ScWN3 [P21/m], free holes | HSE06+SOC | Seebeck coefficient at 600 K and a carrier concentration of 1e+18 cm⁻³ 764 uV/K | Seebeck coefficient at 600 K and a carrier concentration of 1e+19 cm⁻³ 566 uV/K | Seebeck coefficient at 600 K and a carrier concentration of 1e+20 cm⁻³ 368 uV/K | Seebeck coefficient at 600 K and a carrier concentration of 1e+21 cm⁻³ 178 uV/K
Ba3GeO4 [Pmn21] | DFT-r2SCAN | volume per atom 20 Å^3/atom